Computed values

According to PBEsol, quasi-harmonic to first order, cubic TlHo (space group Pm-3m, cubic) has an average αL (PBEsol, 300–1000 K) of 17.0 ppm/°C, a PBEsol coefficient of linear thermal expansion (CLTE) at 300 K, averaged over the three axes of 16.6 ppm/°C and an average Grüneisen parameter at 300 K (PBEsol) of 1.93.
At the PBEsol, quasi-harmonic to first order level, trigonal Sn2Ba (space group P-3m1, trigonal) shows an average αL (PBEsol, 300–1000 K) of 14.8 ppm/°C, a PBEsol coefficient of linear thermal expansion (CLTE) at 300 K, averaged over the three axes of 14.6 ppm/°C, an average Grüneisen parameter at 300 K (PBEsol) of 1.32 and a (∂P/∂T)_V at 300 K from PBEsol of 1.56 MPa/K.